ordered ZrIn1.5Al1.5 in P-4m2, neutral aluminum monovacancy (V_Al) (next to 4 Al, 4 In and 4 Zr), relative to the pure elements, supercell of 32 atoms
functional: SevenNet-0 (machine-learned potential)
energy of formation: 0.92 eV

high quartz (SiO2)
functional: DFT (r2SCAN)
effective mass of electrons: 0.52 m_0
experimental value: SiO2 (amorphous): electron mass = 0.5 m_e (film, tunnelling effective mass, thermally grown thin oxide, Fowler-Nordheim tunnelling)

AlN(001) surface in Fm-3m, d_slab = 10.1 Å
functional: DFT (PBEsol)
electron affinity (EA): 1.44 eV
experimental value: AlN (wurtzite, P63mc): electron affinity = 1.9 eV (298 K)

face-centered cubic Ru(110) surface, d_slab = 5.3 Å
functional: optB86b-vdW
remark: doubtful: it includes the strain energy of another functional's geometry
γ_surf: 3.29 J/m2

K2PtC2, (11-20) film, ≈10-Å-thick layer with the outermost K substituted by Rb, indices in the ordered crystal's lattice basis
functional: HSE06@PBE
ionization potential (IP): 2.72 eV

WMoSe4 in Pmmn, sheet, 2 layers
functional: hybrid DFT (HSE06)
ionization potential (IP): 5.42 eV

Li5TlIn in R3m
functional: DFT-LDA
DOS within ~0.2 eV of EF: 0.328 states/eV per atom

WC-type NbN
functional: DFT (PBE)
formation energy per atom: -1.18 eV per atom
experimental value: NbN (phase not stated): formation enthalpy = -246.7 kJ/mol (298 K)

Sr2GaSbO6 in I4/m, (100) surface, 8.3 Å film
functional: DFT (r2SCAN)
electron affinity (EA): 4.49 eV

ZrTaSe4, sheet
functional: DFT-LDA
work function: 5.17 eV

Zr2GeSiO8 in I-4
functional: DFT (r2SCAN)
calculated largest eigenvalue gap in the neighborhood of the Fermi level: 4.552 eV
calculated E_LUMO − E_HOMO: 4.552 eV

C14 HfAl2(10-10) surface in P63/mmc, d_slab = 4.5 Å
functional: DFT (PBE)
DOS within ~0.2 eV of EF: 0.803 states/eV per atom

ZnFeNiO4 in Imma, neutral oxygen monovacancy (V_O) (next to 1 Fe, 2 Ni and 1 Zn), simulation box of 28 atoms
functional: DFT (PBE)
DOS within ~0.4 eV of EF: 0.482 states/eV per atom
net spin magnetic moment per cell: 0.001 μ_B
largest single-site spin moment (m_max): 1.523 μ_B

CuBiOTe in P4/nmm, Sb substituting for Te, 1 in 8
functional: PBE+D3(BJ)
remark: doubtful: it includes the strain energy of another functional's geometry
ΔE_sub: 0.65 eV

CrMoO6 in Pm
functional: PBE+D3(BJ)
formation energy per atom: -1.77 eV per atom

TaRu3 in Pm-3m, neutral ruthenium monovacancy (V_Ru), simulation box of 32 atoms
functional: DFT (PBEsol)
DOS within ~0.4 eV of EF: 1.090 states/eV per atom

SnGeTeSe in P1
functional: WC
remark: doubtful: it includes the strain energy of another functional's geometry
mixing energy relative to SnGeTe2 and SnGeSe2 in the Pm structure: 18.05 meV atom⁻¹

In2TeSe in R3m
functional: DFT-LDA
bulk elastic modulus: 27 GPa

SnSi2Ge3 in P3m1
functional: DFT (PBEsol)
remark: without LO-TO splitting
ω_max(Γ): 457 cm^-1

tetragonal scheelite BiVO4 in I41/a
functional: DFT (PBEsol)
lattice parameter a: 5.108 Å
lattice parameter c: 11.57 Å
mass density: 7.129 g/cm³
mean distance to the closest neighbouring atom: 1.843 Å
minimum interatomic distance: 1.727 Å
experimental value: a = 5.147, c = 11.722 Å (tetragonal scheelite type); BiVO4 (pucherite, Pbcn): density = 6.57 g/cm³

MgZnV2F10 in C2
functional: SCAN
largest single-site spin moment (m_max): 1.830 μ_B

BN in P-6m2, sheet, 4-layer stack
functional: vdW-DF-cx
remark: doubtful
electron affinity (EA): 1.70 eV
experimental value: BN (cubic, F-43m): electron affinity = -0.3 eV

tetragonal BaNi2As2(100) surface, d_slab = 6.2 Å
functional: DFT (PBEsol)
DOS within ~0.2 eV of EF: 0.769 states/eV per atom

ordered Ga0.5Al1.5O3(11-20) surface in R-3, d_slab = 9.7 Å
functional: DFT (PBE)
remark: doubtful: it includes the strain energy of another functional's geometry
γ_surf: 1.55 J/m2